{"formula": "orthorhombic perovskite LuNdO3", "case": "face: (1 0 0), atoms: as cut", "xc": "a search for surface states (r²SCAN)", "remark": "4f levels left out", "computed portion of the bandgap spanned by surface states [eV]": 3.50, "computed energy by which filled surface states extend into the bandgap [eV]": 1.36, "computed intrusion of empty surface bands into the bulk gap [eV]": 2.15}
{"formula": "hexagonal Ti3Zr4(21-30) slab", "sg": "P63/m, No. 176", "xc": "r2SCAN", "work function [eV]": 3.27}
{"formula": "orthorhombic OsZrH3", "sg": "Cmcm, No. 63", "xc": "r²SCAN+rVV10", "bulk modulus [GPa]": 170}
{"formula": "orthorhombic SiNCl", "sg": "Pca21, No. 29", "xc": "r2SCAN", "ΔE_f [eV per atom]": -1.36}
{"formula": "GaZr2C MAX phase", "case": "N_i center", "xc": "r2SCAN", "N binding energy (one added atom) [eV]": 0.87, "V(host + one N atom) − V(host) [Å^3]": 7.6, "change in total cell magnetisation on addition of one nitrogen atom [μ_B]": 0.00}
{"formula": "tetragonal Ni2SrSb2", "sg": "I4/mmm, No. 139", "case": "NM calculation", "xc": "r²SCAN+rVV10", "computed band gap E_g [eV]": 0.00}
{"formula": "orthorhombic PbIBr", "sg": "Pnma, No. 62", "xc": "HSE06", "computed band gap E_g [eV]": 3.26}
{"formula": "orthorhombic NdLiGeO4", "sg": "Pbcn, No. 60", "xc": "HSE06", "ΔE_f [eV per atom]": -2.55}
{"formula": "Al2MnO4 spinel", "xc": "r²SCAN+U, under hydrostatic pressure", "hydrostatic bulk modulus [GPa]": 199}
{"formula": "Mg2In2S5", "sg": "P-3m1", "case": "(0001) surface", "xc": "the study of adsorption in HSE06+D4 (starting from r²SCAN's structures)", "energy of adsorption of oxygen from D4-corrected HSE06 [eV]": 2.79, "energy of adsorption of sulfur from D4-corrected HSE06 [eV]": 1.89, "HSE06-D4 adsorption energy of O relative to that of S [eV]": 0.906}
{"formula": "triclinic AlInCu2Se2S2", "sg": "P1, No. 1", "xc": "HSE06", "computed smallest direct band-gap energy E_g,dir [eV]": 1.73, "computed band-gap energy (incl. SOC) [eV]": 1.71}
{"formula": "tetragonal IrThP", "sg": "I41md, No. 109", "xc": "r2SCAN", "net magnetization [Bohr magnetons per atom]": 0.00}
{"formula": "tetragonal Bi2LaLi", "sg": "P4/nmm, No. 129", "xc": "r²SCAN+rVV10", "mean atomic volume [Å³ per atom]": 28.2}
{"formula": "Ba24Sr7YbO32", "sg": "R3m", "xc": "r²SCAN0", "computed band gap E_g [eV]": 2.16}
{"formula": "tetragonal AlLaCaO4(110) slab", "sg": "I4mm, No. 107", "xc": "r2SCAN", "surface energy [J/m2]": 1.36}
{"formula": "Mn2RhTe6", "sg": "C2/m", "xc": "r²SCAN+rVV10", "remark": "the magnetic order is undecided", "net magnetization [Bohr magnetons per atom]": 0.00}
{"formula": "Ga8As7P", "sg": "F-43m", "case": "(331) surface", "xc": "r2SCAN", "remark": "may be polar", "surface energy [J/m2]": 0.93}
{"formula": "orthorhombic Rh5Ta2Ge", "sg": "Pbam, No. 55", "xc": "r2SCAN", "bulk modulus [GPa]": 259}
{"formula": "orthorhombic GaY3O", "sg": "Cmcm, No. 63", "xc": "r2SCAN", "mean atomic volume [Å³ per atom]": 21.1}
{"formula": "orthorhombic Mo8Ga15AsO48", "sg": "Fmm2, No. 42", "xc": "r²SCANh", "computed band gap E_g [eV]": 0.68}
{"formula": "Ag8Cd15Ga8GeS32", "sg": "P1", "xc": "r²SCANh", "net magnetization [Bohr magnetons per atom]": 0.00}
{"formula": "Ba3Ga4O9", "sg": "P-1", "xc": "HSE06", "net magnetization [Bohr magnetons per atom]": 0.00}
{"formula": "triclinic CrMo12Si23", "sg": "P1, No. 1", "xc": "r2SCAN", "ΔE_f [eV per atom]": -0.40}
{"formula": "orthorhombic perovskite ZrCaS3(001) slab", "xc": "r2SCAN", "surface energy [J/m2]": 0.69}